{"formula": "cubic BAs", "sg": "F-43m, #216", "case": "based on the r2SCAN crystal structure", "xc": "r2SCAN with independent particles and HSE06's gap, at 589 nm", "n": 3.06, "optical anisotropy Δn": 0.000, "experiment": "refractive index 3.04 (zincblende, at 908 nm)"}